{"formula": "clean W(110) surface", "case": "MoF6 adsorbed on a full inhibitor layer of 3-hexyne (bound by hexyne → C6H9* + ½ H2; 3.4 per nm²), cell footprint 1.48 nm², gas pressure set to 10 Pa", "xc": "transition-state theory on optB88-vdW//r2SCAN+rVV10", "remark": "not checked against measurements; each molecule is taken to wait as the bound ion; the adsorbed precursor is ionized, so this holds only at about one per cell; with estimated vibrations", "log10(θ) at adsorption-desorption equilibrium for the intact molecule, 400 °C, reactions ignored": -2.6}
{"formula": "hydrogenated amorphous silicon carbonitride (SiCN:H) with 39% H (modelled as Si36N22C28H54)", "case": "one CO molecule", "xc": "r2SCAN+rVV10", "remark": "not checked against measurements; the glass is a bond-switching model; for the intact gas, which may also react with the glass", "insertion energy at the most favorable site (from the gas phase, negative when bound, median across 5 cells) [eV]": -0.28, "E_sol + ΔZPE (lowest-energy site, free-gas reference, negative if bound, median of 5 cells) [eV]": -0.26}
{"formula": "clean Pt(111) surface", "case": "reaction MoCl5 → MoCl4* + Cl* at a full inhibitor layer of (dimethylamino)trimethylsilane (bound by SiMe3(NMe2) → SiC5H14N* + ½ H2; 1.8 per nm²), 1.67 nm² supercell", "xc": "rev-vdW-DF2//r2SCAN+rVV10", "remark": "not checked against measurements; an unconfirmed saddle; its electronic state is in doubt; the inhibitors move aside, over an unknown barrier", "transition-state level, with the zero of energy at the separated reactants [eV]": -1.29, "ETS − EIS, with the adsorbed state as initial state (IS) [eV]": 0.18, "change in transition-state energy due to the inhibitor (inhibited − uninhibited, most favorable site on each) [eV]": 1.07}
{"formula": "Al(C2H5)2Cp adsorbed on Al-terminated Al3Ti(110)", "xc": "rev-vdW-DF2", "remark": "this method missed its lab check on binding energies", "harmonic-oscillator adsorption free energy at 10 Pa, 200 °C [eV]": 0.33, "harmonic-oscillator adsorption free energy at 10 Pa, 300 °C [eV]": 0.62, "harmonic-oscillator adsorption free energy at 10 Pa, 400 °C [eV]": 0.91}
{"formula": "surface reaction MoBr4(ads) + SiCl3(ads) → MoBr3(ads) + SiBrCl3(ads) on Si-terminated Mo3Si(110)", "xc": "rev-vdW-DF2", "Mo-Br separation at the saddle point for the dissociating bond [angstrom]": 3.12, "length of the forming Br-Si bond in the transition state [angstrom]": 4.39, "transition-state imaginary-mode wavenumber with immobile slab atoms, sign dropped [cm-1]": 36, "Bader charge on the adsorbate in the transition state (net) [e]": -1.48, "ZPE difference between transition state and initial state [eV]": 0.00}
{"formula": "Ni5Sb2", "sg": "No. 12", "case": "structure optimized with r2SCAN, axes chosen so that a > c > b", "xc": "r2SCAN+SOC", "resistivity-mean free path product ρλ in the constant-λ approximation (from the orientationally averaged conductivity) [×10⁻¹⁶ Ω m²]": 10.3}
{"formula": "antipolar orthorhombic (Pbca) Hf0.5Zr0.5O2 doped with 3.12 cat.% Mg, charge-compensated by oxygen vacancies on 1.56% of the O sites", "case": "polar-phase (111) in-plane lattice, ε∥ = -3%, this phase in its lowest-energy epitaxial orientation, single quasirandom Zr16Hf15MgO63 supercell", "xc": "PBEsol", "remark": "not checked against measurements", "smallest of the three pseudocubic lattice parameters [angstrom]": 4.963, "intermediate pseudocubic lattice constant [angstrom]": 5.024, "largest pseudocubic lattice parameter [angstrom]": 5.171}
{"formula": "gas-phase reaction Ru(acac)2(CO)2 → Ru(acac)2(CO) + CO", "case": "acac: acetylacetonato", "xc": "PBE0-D3(BJ)", "Ru-C internuclear distance to the outgoing ligand in the undissociated reactant [angstrom]": 1.863, "total Wiberg-Mayer bond order to the leaving ligand": 1.06, "relaxed force constant of the bond that breaks [N/m]": 314, "Σq_Bader over the atoms of the leaving ligand, reactant state [e]": -0.11, "unrelaxed electronic dissociation energy [kJ/mol]": 228}
{"formula": "near-interface Ga dangling bond with three N back-bonds at SiO2 on both polar faces of GaN", "case": "0.7 Å into the GaN from interface 1, the Ga face, (0001), of GaN against SiO2, total charge 0, reaction: among the atoms of Ga• + HCl, a step that breaks O-H and forms Ga-Cl", "xc": "HISS", "remark": "one path at one site in one model; an end point may not be fully relaxed; not checked against measurements", "initial-state energy relative to the isolated neutral dangling bond and gas-phase HCl [eV]": -0.30, "reaction energy for infinitely separated reactants and products [eV]": 0.61}
{"formula": "polar orthorhombic (Pca21) Hf0.5Zr0.5O2 with uncompensated vacancies on 1.56% of the O sites", "case": "(111) film at 0% biaxial strain, one quasi-random Hf16Zr16O63 cell", "xc": "r2SCAN+rVV10", "mass density [g/cc]": 8.259, "effective IR-active phonon frequency [cm-1]": 312}
{"formula": "Zn adatom on a free-standing 1H-TaS2 monolayer with a V_S2 column vacancy (top and bottom S of the same column missing)", "xc": "rev-vdW-DF2", "remark": "not checked against measurements", "penetration barrier through the sheet from the landing site [eV]": 1.44}
{"formula": "dangling bond of Si3≡Si• type near the Si(001)/Al2O3 interface", "case": "0.5 Å into the Si from interface 2, the lower (001) face of Si against Al2O3, total charge 0, reaction: Si• + HF → Si-F + H", "xc": "r²SCAN", "remark": "one path at one site in one model; the released atom ends up bonded, not free; an end point may not be fully relaxed; more than one step, with one saddle converged; not checked against measurements", "forward reaction barrier [eV]": 0.28}